Simulation summary

[r²SCAN] V-Pd compound V2Pd in Fd-3m, cubic, Vac_Pd^0, 24-atom supercell: mean density of states in a window of roughly ±0.4 eV centred on E_F = 0.930 states/eV per atom
[MACE-MPA-0+D3(BJ) (machine-learned potential)] RbTl2Tb3S6 in C2/m: V/N = 26.1 A^3/atom
[r²SCAN] GeSn2C3 in P1, triclinic: mean density of states in a window of roughly ±0.4 eV centred on E_F = 0.221 states/eV per atom
[DFT-LDA] magnesium gallium nitride (Mg6Ga2N) in Fm-3m, cubic, (111) surface plane, film thickness 19.8 Å: E_vac − E_F = 4.01 eV
[LAK] K2LiInAs2 in Cmce, (110) surface, 9.9 Å film (remark: doubtful: it includes the strain energy of another functional's geometry): γ_surf = 0.49 J/m2
[MS-PBEl] magnesium lanthanum tin germanide (Mg2LaSnGe) in I4mm, tetragonal: mean density of states in a window of roughly ±0.2 eV centred on E_F = 0.442 states/eV per atom
[HSE] Mn-Fe-Co-Pd compound MnFeCoPd in P4mm, tetragonal, (110) surface plane, film thickness 7.7 Å: mean density of states in a window of roughly ±0.2 eV centred on E_F = 0.364 states/eV per atom, spin polarization around the Fermi energy = -32.70 %, largest atomic spin magnetic moment = 4.244 μB
[HSE] Lu3In3Te2Se4 in P1: V/N = 30.7 A^3/atom
[EV93] La-Cu-Ga compound La2Cu2Ga in Immm, orthorhombic, (100) surface plane, film thickness 6.4 Å: E_vac − E_F = 2.63 eV
[EV93] lithium ytterbium tungsten oxide (LiYbW2O8) in P2/c, monoclinic, Br_O (site 1 of 4), 1 out of 32: mean density of states in a window of roughly ±0.4 eV centred on E_F = 0.347 states/eV per atom
[HSE12s] Sr-Ag-Al compound Sr2AgAl in P2_1/m, monoclinic, (010) surface plane, film thickness 4.7 Å: E_vac − E_F = 2.66 eV
[rMS-RPBEl] Nb, (001) film, about 14 Å thick, with Ti for the outermost Nb: net magnetization = 0.57 μ_B/atom
[r²SCAN] Ir-Zn compound IrZn15 in P-6m2, hexagonal, Ag_Zn (site 1 of 5), 1 out of 45: lattice parameter along the a axis = 5.468 Å, length of lattice vector c = 8.633 Å, mean dopant-site bond length (CN = 12) = 2.737 Å, change in cell volume per atom = 0.439 %
[DFT-LDA] RhZnSb in F-43m: mean density of states in a window of roughly ±0.2 eV centred on E_F = 0.571 states/eV per atom, ⟨v_F⟩ = 7.520 10⁵ m/s
[r2SCAN+D3(BJ)-ATM+SOC] ordered SrS0.25Se0.75 in P2/c, monoclinic (remark: doubtful: it includes the strain energy of another functional's geometry): formation enthalpy = -2.44 eV/atom
[rev-vdW-DF2] InSb3SeTe5 in R3m, rhombohedral, Se_Te^0 (site 4 of 5), 40-atom supercell: mean density of states in a window of roughly ±0.4 eV centred on E_F = 0.169 states/eV per atom
[r²SCAN] TiMnRuSi in F-43m: mean density of states in a window of roughly ±0.4 eV centred on E_F = 0.647 states/eV per atom, spin polarization around the Fermi energy = -90.93 %, largest atomic spin magnetic moment = 1.211 μB
[MS0] Ta-W-Mo compound Ta2WMo2 in Fmm2, orthorhombic, (010) surface plane, film thickness 9.1 Å: mean density of states in a window of roughly ±0.2 eV centred on E_F = 0.731 states/eV per atom
[HSEsol] YAuCuSi2 in I-4m2, (100) surface, 6.1 Å film (remark: doubtful): mean density of states in a window of roughly ±0.2 eV centred on E_F = 0.353 states/eV per atom
[PET-OMat-S (machine-learned potential)] ytterbium nickel arsenide (YbNi4As2) in P4_2/mnm, tetragonal: V/N = 13.9 A^3/atom
[EV93] Cr-Co compound CrCo in Pmma, orthorhombic: calculated VBM–CBM gap = 0.00 eV
[HISS] ordered Mg0.5Hg0.5S0.25Te0.75 in Cm, monoclinic: calculated VBM–CBM gap = 0.55 eV
[r²SCAN] dicalcium manganate in Cmce, orthorhombic (remark: not the ground state): lattice parameter along the a axis = 12.10 Å, b-axis length = 5.179 Å, length of lattice vector c = 5.180 Å
[GGA-PBEsol] platinum tin telluride (PtSnTe) in Pca2_1, orthorhombic, (100) surface plane, film thickness 13.0 Å: E_vac − E_F = 4.60 eV